DFT results

Compound; Symmetry; Theory; Phonon contribution to the Helmholtz free energy (T = 50 K) [meV/atom]; Phonon contribution to the Helmholtz free energy (T = 100 K) [meV/atom]; Phonon contribution to the Helmholtz free energy (T = 200 K) [meV/atom]; Phonon contribution to the Helmholtz free energy (T = 298 K) [meV/atom]; Phonon contribution to the Helmholtz free energy (T = 600 K) [meV/atom]; Phonon contribution to the Helmholtz free energy (T = 1000 K) [meV/atom]
Sr3P2S8; R-3c; r2SCAN+rVV10; 43; 39; 22; -5; -127; -346
yttrium palladium bromide Y₆PdBr₁₀; P1̄; r2SCAN+rVV10; 21; 14; -14; -52; -216; -492
NiSeO4; Cmcm; r2SCAN+U; 75; 74; 66; 51; -30; -191
nickel uranium oxide NiU₃O₁₀; P1̄; r2SCAN+U; 60; 58; 46; 27; -70; -254
Ba2CaAg2S4; C2/m; r2SCAN+rVV10; 26; 21; -2; -36; -184; -440
nickel orthoborate (Ni₃(BO₃)₂); Pnnm; r2SCAN+U; 94; 93; 88; 76; 9; -132
Pb₂(BO₃)Br; P321; r²SCAN; 64; 59; 39; 11; -112; -329
KIn(TeO₃)₂; Pnma; r²SCAN; 57; 54; 40; 18; -88; -285
Nd₄S₃Br₆; C2/c; r2SCAN+rVV10; 24; 18; -7; -43; -199; -464
barium magnesium phosphide Ba₂MgP₂; Cmc2₁; r2SCAN+rVV10; 30; 25; 4; -27; -167; -412
Ca2MgWO6; P21/c; r²SCAN; 67; 66; 57; 42; -42; -209
yttrium nickel titanium oxide Y₂NiTiO₆; P2₁/c; r2SCAN+U; 64; 63; 55; 39; -45; -213
barium copper oxide Ba₂Cu₃O₅; Cmmm; r²SCAN; 48; 45; 32; 9; -99; -301
B2 FeCo; Pm3̄m; r²SCAN; 43; 42; 32; 11; -92; -288
Lu₂CAt₂; P3̄m1; r2SCAN+rVV10; 26; 19; -7; -44; -201; -469
RbPdF3; Pm-3m; r²SCAN; 35; 31; 12; -18; -150; -385